interstitial H near the interface of pseudomorphic Si on Si0.75Ge0.25(001), Δz = 4.1 Å into Si from interface 1, 2 Si bonded in the +1 state, 1 Si in the -1 state by HISS (remark: one site in one model; the same calculation in HSE06 missed its lab check) => +1/-1 trap level above the Si0.75Ge0.25 valence band edge 0.83 eV
an O vacancy near the interface of SiO2 on Si0.75Ge0.25(110) strained to Si, 4.3 Å into the amorphous SiO2 from interface 1, at a site bonded to 2 Si by HISS (remark: one site in one model; one charge is only metastable; the same calculation in HSE06 missed its lab check) => +2/+1 trap level above the Si0.75Ge0.25 valence band edge -0.37 eV, +2/0 trap level above the Si0.75Ge0.25 valence band edge -1.42 eV, +1/0 trap level above the Si0.75Ge0.25 valence band edge -2.48 eV
near-interface S_Si–H complex in HfO2/SiO2/Si0.75Ge0.25(001) with Si0.75Ge0.25 strained to Si, distance into Si0.75Ge0.25 from interface 1: 2.5 Å (upper (001) face of Si0.75Ge0.25, SiO2 overlayer) by HISS (remark: one site in one model; includes a wider rearrangement of the stack; the same calculation in HSE06 missed its lab check) => 0/-1 trap level above the Si0.75Ge0.25 valence band edge 1.17 eV